HSE12s predicts that Ti2PdAl3 (space group R-3m) (on the lattice of Zr2PdAl3) has a DOS within ~0.2 eV of EF of 0.319 states/eV per atom, a spin polarization near EF of -35.63 % and a largest local spin magnetic moment μ_spin of 1.285 μB. vdW-DF-cx gives Ti5Pd (space group P4/mmm, tetragonal) a DOS within ~0.2 eV of EF of 1.258 states/eV per atom. DFT-LDA gives Mo2RuNi (space group Cmmm) a DOS within ~0.2 eV of EF of 0.753 states/eV per atom and a Fermi velocity averaged over the Fermi surface of 4.242 10⁵ m/s. HSE06 hybrid DFT predicts that ScO2 (space group P-1, triclinic) (+1% uniaxial deformation along [001]) has a DOS within ~0.2 eV of EF of 0.107 states/eV per atom, a strain energy per atom of 0.391 meV per atom and a tension-positive uniaxial stress of 1.120 GPa. optB88-vdW predicts that SnCdSeTe (space group P4mm, tetragonal) has a DOS within ~0.2 eV of EF of 0.199 states/eV per atom and a Fermi velocity averaged over the Fermi surface of 5.690 10⁵ m/s. rev-vdW-DF2 predicts that ordered Ta0.25Nb0.75As0.25P0.75 (space group Pmm2, orthorhombic) has a DOS within ~0.2 eV of EF of 0.134 states/eV per atom. TM gives Ba3InO (space group Pm-3m, cubic) (+2% isotropic strain within the (001) plane) a DOS within ~0.2 eV of EF of 0.966 states/eV per atom, a strain energy per atom of 3.853 meV per atom and an average in-plane stress (tensile positive) of 0.945 GPa. MS2 gives W3Rh (space group Fm-3m) a DOS within ~0.2 eV of EF of 1.425 states/eV per atom and a Fermi velocity averaged over the Fermi surface of 2.823 10⁵ m/s. HSE06 hybrid DFT gives CaScCo2Pb2 (space group P-3m1, trigonal) a DOS within ~0.2 eV of EF of 0.525 states/eV per atom, a G_VRH of 38.58 GPa, an isotropic Young's modulus in the Voigt–Reuss–Hill (VRH) scheme of 97.47 GPa, an elastic stiffness coefficient c11 of 157.4 GPa, an elastic stiffness coefficient c12 of 52.16 GPa and an elastic stiffness coefficient c13 of 34.70 GPa. HISS predicts that La2PdAl6 (space group P-3m1) has a DOS within ~0.2 eV of EF of 0.452 states/eV per atom. vdW-DF3-opt1 gives NbCdI4 (space group C2/m, monoclinic) a DOS within ~0.2 eV of EF of 0.700 states/eV per atom. HISS predicts that Ti2IrNi3 (space group R-3m, rhombohedral) has a DOS within ~0.2 eV of EF of 0.657 states/eV per atom. DFT (PBEsol) gives Ti2SiC (space group P4/mmm, tetragonal) (+0.5% uniaxial deformation along [100]) a DOS within ~0.2 eV of EF of 0.215 states/eV per atom, a Fermi velocity averaged over the Fermi surface of 3.267 10⁵ m/s, a strain energy per atom of 0.205 meV per atom and a tension-positive uniaxial stress of 1.037 GPa. SCAN+rVV10 gives NbVPt8 (space group Cmmm, orthorhombic) a DOS within ~0.2 eV of EF of 0.859 states/eV per atom. r2SCAN meta-GGA predicts that Ca2IrNiO6 (space group I4/m, tetragonal) (remark: doubtful: the cell isn't fully relaxed) has a DOS within ~0.2 eV of EF of 0.063 states/eV per atom, a spin polarization near EF of 20.08 % and a largest local spin magnetic moment μ_spin of 1.767 μB. r2SCAN meta-GGA predicts that La3Ga2 (space group I4/mmm) has a DOS within ~0.2 eV of EF of 1.083 states/eV per atom, a Drude plasma energy ħω_p averaged over directions of 4.199 eV, a Drude ħω_p (ab-plane component) of 4.693 eV, an intraband plasma energy for polarisation parallel to the c axis of 2.974 eV, an orientationally averaged ρλ figure of merit of 12.40 10⁻¹⁶ Ω m² and a bulk resistivity × MFP, basal plane of 9.806 10⁻¹⁶ Ω m².